Simulation summary

OH- and H-passivated Ge(100)-2×1 (one of each per dimer, OH lining one side of the row and H the other), surface Ge atom (bonded to H and 2 Ge, and to N of the adsorbate; 1.7 Å below the adsorbate-free surface's top heavy atom) beside reacted NF3 (split into F2N (on Ge) and F (on Ge)), surface concentration Γ = 0.78 nm⁻²; r²SCAN on r²SCAN+rVV10 geometries (remark: other products may be lower); Bader charge on Ge in the ground state 0.72 e; QTAIM charge of Ge in the presence of the core hole, including the hole's charge 0.57 e
beta-Ga2O3, Mg(Ga)-Ge(Ga) pair, charge 0, on the Ga site with 4 O at 1.84 to 1.87 Å and the Ga site with 6 O at 1.94 to 2.07 Å, atom: Ge with 4 O at 1.74 to 1.79 Å, part of the defect; r²SCAN; ground-state Bader charge of Ge 2.44 e
W2C (P-31m), vacancy-assisted Ge migration, substitutional on the W site, paired with V_W; r²SCAN; QTAIM charge of Ge in the ground-state configuration 0.33 e; magnetic moment of Ge in the lowest-energy state 0 Bohr magnetons; relaxation volume in the lowest-energy state -1.8 Å3; minimum Ge-C distance in the ground state 1.99 Å; minimum Ge-W distance in the ground state 2.50 Å
Ni3Si (Pm-3m), Ge interstitial migration; r²SCAN; QTAIM charge of Ge in the ground-state configuration 0.24 e; magnetic moment of Ge in the lowest-energy state 0 Bohr magnetons; relaxation volume in the lowest-energy state 22.6 Å3; minimum Ge-Ni distance in the ground state 2.36 Å; minimum Ge-Si distance in the ground state 2.54 Å